Formula & Space group & Case & Functional & Calculated electronic band gap [eV] \\
\hline
tetragonal Al3Au4Ga & P4/mmm & - & HSE & 0.00 \\
monoclinic AgCuV10 & C2/m & - & DFT-LDA & 0.00 \\
rhombohedral Cd3Hg2Te5 & R3m & - & SCAN0 & 1.17 \\
monoclinic ClHIK & Pm & 2 GPa & r²SCAN & 4.14 \\
tetragonal LaNaO4Sn & P4/nmm & - & DD-r²SCANH & 5.08 \\
orthorhombic LaZn3 & Pmmn & with the lattice vectors of LaAl3 & HSE & 0.00 \\
hexagonal As2LuTa & P63/mmc & - & GGA-PBEsol & 0.00 \\
B2PSb & R3m & at 12 GPa & HSE & 0.79 \\